Computed values

At the PBEsol on HSE06 geometries level, the Fe_Ga–P_N pair in wurtzite gallium mononitride (q = 0, S = 5/2, approximately C_3v symmetry) shows a net spin on all the Fe atoms of 3.67 electrons, a net spin on all the Ga atoms of 0.24 electrons, a net spin on all the N atoms of 0.87 electrons and a net spin on all the P atoms of 0.22 electrons.

According to r2SCAN on HSE06 geometries, the point defect Fe_Si in zinc blende GeSi (space group #216) (ordered alloy, charge state 0, S = 2, approximate C3v symmetry) (remark: a mean over unlike nuclei or directions) has a net spin on all the Fe atoms of 3.53 electrons, a net spin on all the Ge atoms of 0.24 electrons and a net spin on all the Si atoms of 0.22 electrons.

At the r2SCAN on HSE06 geometries level, the Fe_Ga–Li_Ga pair in monoclinic gallium sesquioxide (charge -1, spin 2, on the Ga site with 4 O at a mean 1.84 Å and the Ga site with 6 O at a mean 2.00 Å, about C1 symmetry) shows a net spin on all the Fe atoms of 3.35 electrons, a net spin on all the Ga atoms of 0.04 electrons, a net spin on all the Li atoms of 0.00 electrons and a net spin on all the O atoms of 0.61 electrons.

At the HSE06 level, the point defect Fe_Mg in cubic magnesium monoxide (MgO) (space group #225) (charge 0, S = 2, approximately C2h symmetry) shows a net spin on all the Fe atoms of 3.68 electrons, a net spin on all the Mg atoms of 0.01 electrons and a net spin on all the O atoms of 0.31 electrons.